First-principles data

barium scandium oxide (Ba₃Sc₄O₉) (R3̄m), titanium atom occupying a scandium lattice site (Ti_Sc) (site 2 of 2), substitution level 1/12 by PBEsol+U → net spin magnetic moment per cell 1 Bohr magnetons, largest atomic spin magnetic moment 0.808 Bohr magnetons
SnSi₂Ge₃ (P6₃mc), neutral silicon vacancy defect (Vac_Si) (site 2 of 2), 36 atoms per supercell by DFT (LDA) → net spin magnetic moment per cell 0.000 Bohr magnetons, largest atomic spin magnetic moment 0.000 Bohr magnetons
cesium potassium sodium telluride (CsKNa₂Te₂) (P4mm), neutral cesium vacancy defect (Vac_Cs), 24 atoms per supercell by WC (remark: doubtful) → net spin magnetic moment per cell 0.327 Bohr magnetons, largest atomic spin magnetic moment 0.048 Bohr magnetons
indium gallium aluminum phosphide (In₂GaAl₄P₇) (Imm2), lead atom occupying an indium lattice site (Pb_In), substitution level 1/4 by DFT-PBEsol (remark: doubtful) → net spin magnetic moment per cell 0.329 Bohr magnetons, largest atomic spin magnetic moment 0.039 Bohr magnetons
PbSnO3 (R-3), Bi substituting for Sn, 1 in 8 by DFT-r2SCAN → net spin magnetic moment per cell 1 Bohr magnetons, largest atomic spin magnetic moment 0.158 Bohr magnetons
Ag2Cr2O7 (P-1), Pb substituting for Ag (5-fold site), 1 in 8 by DFT-r2SCAN → net spin magnetic moment per cell 1 Bohr magnetons, largest atomic spin magnetic moment 0.741 Bohr magnetons
Zn₂Cd₂S₃Se (R3m), neutral cadmium vacancy defect (Vac_Cd) (site 1 of 2), 32 atoms per supercell by SOGGA (remark: doubtful: the moment doesn't fit the electron count, so bands are partly filled on this k-mesh) → net spin magnetic moment per cell 1.458 Bohr magnetons, largest atomic spin magnetic moment 0.156 Bohr magnetons
tetragonal strontium hafnate, tantalum atom occupying a hafnium lattice site (Ta_Hf), 25% Ta-doped by r2SCANh (remark: doubtful: the k-mesh, or the interpolation on it, may be too coarse) → net spin magnetic moment per cell 0.000 Bohr magnetons, largest atomic spin magnetic moment 0.000 Bohr magnetons
HgCu₂SiSe₄ (Pmn2₁), titanium atom occupying a mercury lattice site (Ti_Hg), substitution level 1/4 by DFT-r2SCAN → net spin magnetic moment per cell 1.926 Bohr magnetons, largest atomic spin magnetic moment 1.535 Bohr magnetons
Rb2CuF5 (P4/mmm), neutral Cu interstitial, 32-atom cell by DFT-r2SCAN → net spin magnetic moment per cell 1 Bohr magnetons, largest atomic spin magnetic moment 1.135 Bohr magnetons
AmRbCO₅ (P6₃/mmc), tungsten atom occupying an americium lattice site (W_Am), substitution level 1/6 by DFT-HSE06 → net spin magnetic moment per cell 21 Bohr magnetons, largest atomic spin magnetic moment 3.783 Bohr magnetons
PdRb₂SSe (Cmc2₁), neutral interstitial hydrogen (Hᵢ), 30 atoms per supercell by DFT-PBEsol → net spin magnetic moment per cell 0.966 Bohr magnetons, largest atomic spin magnetic moment 0.185 Bohr magnetons
stannite copper cadmium germanium selenide (I4̄2m), bismuth atom occupying a cadmium lattice site (Bi_Cd), substitution level 1/5 by WC (remark: doubtful: the moment doesn't fit the electron count, so bands are partly filled on this k-mesh) → net spin magnetic moment per cell 0.759 Bohr magnetons, largest atomic spin magnetic moment 0.100 Bohr magnetons
Ag₂MgGeS₄ (Pmn2₁), antimony atom occupying a germanium lattice site (Sb_Ge), substitution level 1/4 by DFT-HSE06 → net spin magnetic moment per cell 1 Bohr magnetons, largest atomic spin magnetic moment 0.196 Bohr magnetons
NbMnPt14 (P4/mmm), Al substituting for Pt (site 1 of 5), 1 in 28 by DFT-PBEsol (remark: doubtful) → net spin magnetic moment per cell 8.497 Bohr magnetons
ZnNaSO₄F (C2/c), neutral sulfur vacancy defect (Vac_S), 32 atoms per supercell by r2SCAN+D4 → net spin magnetic moment per cell 6 Bohr magnetons, largest atomic spin magnetic moment 1.470 Bohr magnetons